r²SCAN gives Sm$_{2}$Cr$_{2}$Fe$_{15}$ [#166] an E$_{form}$ of 0.11 eV/atom.
r²SCAN predicts that Sc$_{2}$Ni$_{2}$Pt [#127] has a cell volume per atom of 15.5 Å³ per atom.
r²SCAN+rVV10 gives AgIn$_{2}$Te$_{3}$ [#44] a C$_{44}$ of 12.4 GPa, a C$_{55}$ of 17.8 GPa and a C$_{66}$ of 10.0 GPa.
r²SCAN+rVV10 predicts that K$_{2}$U$_{3}$SnS$_{8}$ [#160] has a magnitude of the spin contribution to the uranium magnetic moment in the presence of SOC of 1.76 μB and a total spin magnetic moment with spin-orbit coupling of 5.66 μB per formula unit.
r²SCAN predicts that ZrZnIn2 [P4/mmm] has an In 5p orbital occupancy per atom of 2.4 and a mean energy of the filled indium 5p states measured from the Fermi level of -3.68 eV.
r²SCAN+U gives MgMnV$_{2}$O$_{6}$ [#8] a calculated E$_{gap}$ of 2.16 eV.
r²SCAN predicts that Sc$_{12}$MgCo$_{5}$ [#71] has a cell volume per atom of 19.8 Å³ per atom.
r²SCAN+rVV10 gives Ba$_{2}$ZnBiP [#11] a ratio of bulk to shear moduli (K/G) of 1.81, a longitudinal sound velocity of 3.17 km/s, a speed of sound (transverse waves) of 1.79 km/s, an average sound velocity of 1.99 km/s, a Θ$_{D}$ of 182 K and a κ$_{L}$,min of 0.35 W m-1 K-1.
r²SCAN predicts that CaPdAu [Imma] has a Ca 3d PDOS at E$_{F}$ (states/eV/Ca atom) of 0.20, a Pd 4d PDOS at E$_{F}$ (states/eV/Pd atom) of 0.14 and an Au 5d PDOS at E$_{F}$ (states/eV/Au atom) of 0.058.
r²SCAN predicts that Sr$_{2}$PtAmO$_{6}$ [#14] has a conduction-band density-of-states effective mass of 6.6 m0, an effective density of states at the conduction band edge at 300 K of 4.2e+20 cm⁻³, a splitting between the lowest CB and the next like-spin CB of 0.00 eV, an E$_{CBM}$(opposite spin) − E$_{CBM}$ of 1.58 eV, a hole effective mass of 2.8 m0 and a m*$_{DOS}$,h of 4.8 m0.
r²SCAN+rVV10 gives C$_{8}$H$_{9}$NOS [#2] a conduction-band density-of-states effective mass of 11 m0, an effective density of states at the conduction band edge at 300 K of 9.6e+20 cm⁻³, an energy separation to the next conduction band of 0.07 eV, a hole effective mass of 4.1 m0, a m*$_{DOS}$,h of 6.3 m0 and a valence band effective density of states N$_{v}$ at 300 K of 3.9e+20 cm⁻³.
r²SCAN predicts that Mg3Pd3In2 [Immm] has a Pd 4d orbital occupancy per atom of 9.6, a mean energy of the filled palladium 4d states measured from the Fermi level of -3.38 eV, an In 5s orbital occupancy per atom of 1.2, a mean energy of the filled indium 5s states measured from the Fermi level of -5.55 eV, an In 5p orbital occupancy per atom of 2.2 and a mean energy of the filled indium 5p states measured from the Fermi level of -3.36 eV.